[HSE06-D3(BJ)//r²SCAN+rVV10] hydroxylated monoclinic ZrO2(-111), with 4.5 bridging OH per nm², reaction O-H* + RuO4 → O-RuO3(OH)*, 1.33 nm² cell (remark: r2SCAN+rVV10 missed its lab check on barriers): apparent barrier (transition state vs. separated reactants) = -0.20 eV
[harmonic transition-state theory on optB88-vdW//rev-vdW-DF2] reaction ScCp2* + H* → Sc(Cp)* + CpH* on Al/Sc-terminated Al3Sc(111) (remark: the same calculation in rev-vdW-DF2 missed its lab check on barriers; only an estimate, as no saddle converged): lg(kf/s⁻¹) at 200 °C, site-normalised, unit coverages = -2.4, lg(kf/s⁻¹) at 300 °C, site-normalised, unit coverages = 0.3, lg(kf/s⁻¹) at 400 °C, site-normalised, unit coverages = 2.2, 300 °C reverse rate constant per site at unit coverages, log10(k/s⁻¹) = 8.7
[DFT (LDA)] layered hexagonal (held flat) AlN with Lu on 4.17% of the cation sites, stress-free, one quasi-random Al46Lu2N48 cell (remark: not checked against measurements): total energy difference with respect to the wurtzite phase = 173.0 meV per formula unit
[r²SCAN on HSE06 geometries] monoclinic hafnia (P2_1/c), Sn_Hf-V_O complex, charge -1, spin 1/2, on the O site with 3 Hf at a mean 2.08 Å, about C1 symmetry, nucleus: Sn with 3 O at 2.12 to 2.44 Å, part of the defect and with the most spin: Voronoi atomic spin population ρ = 0.369 electrons
[hybrid DFT (HSE06)] F on O's site in amorphous In2O3 (remark: a learned potential made the glass; not checked against measurements; some sites trap no further electrons; some of its traps are shallow in r2SCAN, and may ionise in a larger cell): transition energy E(+1/-1), standard deviation over sites = 0.42 eV
[DFT (r2SCAN)] Ir (iridium) (Fm-3m), (100) surface, 15.4 Å thick slab, relaxed (1×1) surface, cleaved between atomic layers 1.92 Å apart, Ir atom 1.81 Å below the topmost atom: z − z_bulk (z along the outward surface normal) = 0.03 angstrom, lateral atomic relaxation from the bulk-truncated position = 0.00 angstrom, net Bader charge = 0.08 e, closest Ir–Ir separation = 2.642 angstrom
[r²SCAN-D4//ωB97X-D3(BJ)] gas-phase dissociative ionization e⁻ + MoO(OMe)2 → Mo(OMe)2 + O⁺ + 2 e⁻ (remark: not checked against measurements; a ground state's spin is unsure): thermochemical threshold at 0 K = 20.82 eV
[harmonic transition-state theory on r²SCAN+rVV10//rev-vdW-DF2] N–O bond cleavage in adsorbed NO, leaving N* and O*, on NbSi2(10-12) with Si termination (remark: the same calculation in rev-vdW-DF2 missed its lab check on barriers; the surface itself rearranges): log10 of the forward rate constant in s⁻¹ at 200 °C = 9.0, log10 of the forward rate constant in s⁻¹ at 300 °C = 9.8, log10 of the forward rate constant in s⁻¹ at 400 °C = 10.3, 300 °C reverse rate constant per site at unit coverages, log10(k/s⁻¹) = -19.9
[DFT-PBEsol] a stack of amorphous HfO2 between W(110) electrodes with 6.2 more O per nm² (remark: one small model of the interface): areal Bader electron transfer to the metal gate (positive = gate gains electrons) = -7.60 per nm²
[PBEsol ΔSCF on HSE06 geometries] SiO2 on Si(001) (model 2), Si atom (bonded to 2 O at 1.62 Å, 1 N at 1.70 Å and 1 Si at 2.39 Å; bonded to the added N; 0.9 Å into the Si from the interface) at a regular Si-Si bond with added NH (charge 0; 1.4 Å into the Si from the interface) in a stack (remark: atoms' shifts narrowly missed their lab check; one small model of the interface; the frozen core made Si's shifts 12% too large in test molecules): Si 2p CLS vs. the average BE inside defect-free Si = 1.87 eV, initial-state part of ΔEB(Si 2p) w.r.t. the mean EB of interior sites in the Si with the defect absent = 0.84 eV, Si 2p final-state shift, referenced to the mean peak position in the interior of the pristine Si = 1.03 eV
[ωB97X-D3(BJ)] gaseous GeF4(NH3)⁻, doublet, in loosely held pieces, anion of: amminetetrafluorogermanium: Ge Hirshfeld charge = 0.35 e, Hirshfeld q_min(F) = -0.34 e, most positive Hirshfeld charge on a single F atom = -0.30 e, Ge Hirshfeld spin population = 0.62, lowest spin population on an individual fluorine atom from Hirshfeld analysis = 0.04, most positive spin population of an individual fluorine atom from Hirshfeld analysis = 0.15
[scalar-relativistic r²SCAN] isolated neutral Zn–Ta atom pair, in the lowest electronic state located: ΔE from the lowest to the next-lowest electronic configuration found at R = 1.8 Å = 0.28 eV, ΔE from the lowest to the next-lowest electronic configuration found at R = 2 Å = 0.03 eV, ΔE from the lowest to the next-lowest electronic configuration found at R = 2.2 Å = 0.10 eV, ΔE from the lowest to the next-lowest electronic configuration found at R = 2.4 Å = 0.13 eV, ΔE from the lowest to the next-lowest electronic configuration found at R = 2.6 Å = 0.13 eV
[DD-PBE0 on HSE06 geometries] c-silicon, Ta_i, charge 0, spin 1/2, about C3v symmetry, nucleus: Ta with 10 Si at 2.45 to 2.81 Å, part of the defect and with the most spin (remark: transition-metal guests' couplings missed their lab check; sensitive to the k-mesh; much of the isotropic part may be the PAW potential's error; the PAW potential made test molecules' isotropic parts too large; rough, as it's sensitive to the k-mesh; the orbital term is left out, and may be large; the isotropic part lacks core polarization): ¹⁸¹Ta isotropic hyperfine constant a = -75.8 MHz
[transition-state theory on PBE0-D3(BJ)] gas-phase reaction Li(dmap) + H2O → Li(OH) + Hdmap, dmap: 1-dimethylamino-2-propoxo (remark: not checked against measurements; the saddle lies below the separated products; the reactants first form a complex; the barrier from the reactants' complex may be much higher): log10 of the reaction frequency per molecule (s⁻¹) in 100 Pa of co-reactant at 200 °C = 2.3, log10 of the reaction frequency per molecule (s⁻¹) in 100 Pa of co-reactant at 300 °C = 3.2, log10 of the reaction frequency per molecule (s⁻¹) in 100 Pa of co-reactant at 400 °C = 3.8
[a collision-limit estimate on ωB97M-V//PBE0-D3(BJ)] the gas-phase reaction [Ga(SiH3)3]2 → 2 Ga(SiH3)3 (remark: not checked against measurements; at the collision or kT/h limit): maximum possible log10 k∞ at 300 °C, k∞ in s⁻¹ = 13.1, maximum possible log10 k∞ at 400 °C, k∞ in s⁻¹ = 13.1
[rev-vdW-DF2] the reaction RhH(PF3)4(g) + 4 O3(g) → Rh(s) + 4 POF3(g) + 1/2 H2(g) + 4 O2(g) (remark: this method missed its lab check, putting depositions too far uphill): electronic energy change of the reaction, ΔE = -14.44 eV, Gibbs reaction energy at 200 °C, all gases at 1 bar each = -16.60 eV, Gibbs reaction energy at 300 °C, all gases at 1 bar each = -17.05 eV, Gibbs reaction energy at 400 °C, all gases at 1 bar each = -17.48 eV
[r²SCAN ΔSCF on r²SCAN+rVV10 geometries] bare RuAl (110) substrate, surface Ru atom (bonded to H, 6 Al and 4 Ru, and to C of the adsorbate; 0.1 Å above the adsorbate-free surface's top heavy atom; one of 2 alike) beside reacted Ru(EtCp)2 (split into C14H17Ru (on Al and Ru) and H (on Ru)), θ = 1.00 nm⁻² (remark: its lab check passed, but had no case like this; other products may be lower): binding energy offset of the ruthenium 3d5/2 photoemission peak from the substrate's own peak = 0.19 eV, initial-state term of ΔEB(Ru 3d5/2) relative to the substrate line = 0.27 eV, final-state contribution to the Ru 3d5/2 core-level shift relative to the substrate peak = -0.08 eV
[ωB97M-V//ωB97X-D3(BJ)] the gas-phase dissociation OsO3F → OsO2F + O (remark: not checked against measurements): BDE(0 K) = 3.54 eV
[B2GP-PLYP-D3(BJ)//ωB97X-D3(BJ)] gaseous HfH(NMe2)2⁻, singlet, anion of: bis(dimethylamido)hydridohafnium: S–T gap E_triplet − E_singlet (without ZPVE) = 0.47 eV
[harmonic transition-state theory on RPBE//rev-vdW-DF2] reaction Ru(acac)3* → Ru(CH3C(O)CHC(CH2)O)(acac)2* + H* on Ru(0001) precovered with 3.8 NH per nm², 1.59 nm² cell, acac: acetylacetonate (remark: may be too fast, as any rise to the separated fragments isn't counted; the reactant is unbound in this method, so this means little): log10 of the forward rate constant in s⁻¹ at 200 °C = 12.9, log10 of the forward rate constant in s⁻¹ at 300 °C = 12.9, log10 of the forward rate constant in s⁻¹ at 400 °C = 13.0
[LAK on r²SCAN geometries] low-density amorphous InGaZnO4 (5.24 g/cm³), O atom (bonded to 2 In and 1 Zn; 3.77 Å from the defect) at interstitial H (charge -1; as H on metal; nearest metals Ga at 1.5 Å, Ga at 2.8 Å, Zn at 3.0 Å, Ga at 3.1 Å and Zn at 3.7 Å) (remark: such values missed their lab check; a learned potential made the glass; usually not the lowest form at this charge): ¹⁷O C_Q = 2.89 MHz
[PBEsol (partly with r²SCAN force constants) + T-matrix and Boltzmann transport] alpha-Al2O3 (R-3c), Rh on Al's site, neutral, 1e20 defects/cm³, averaged over directions (remark: the same calculation in r2SCAN missed its lab check): lattice thermal conductivity at 300 K with defect scattering from the mass difference only = 29.0 W/(m·K), κL (300 K, defect IFC perturbation only) = 34.1 W/(m·K)
[r²SCAN + Boltzmann transport with electron-phonon scattering] hafnium cobalt phosphide (Hf2CoP) (P2_1/m), lattice parameters b < a < c (remark: this method missed its lab check on Hall coefficients for a constant mean free path): ordinary Hall effect (OHE) coefficient averaged over orientations at 295 K (weak field, negative for electrons) = 0.492 ×10⁻¹⁰ m³/C, 295 K Hall mobility calculated from directional means (phonon scattering only) = 1.1 cm2/V·s
[LAK on r²SCAN geometries] zinc-blende SiC (3C, F-43m) with 3.7% Bi substitution on the Si sublattice (1.8×10²¹ dopants/cm³), neutral dopants in a periodic supercell, undoped r2SCAN lattice parameters, without SOC (remark: the same calculation in HSE06 missed its lab check): Fermi energy measured from the top of the valence band = 2.755 eV, electron optical effective mass = 0.401 m0, unscreened plasma frequency = 2.48 eV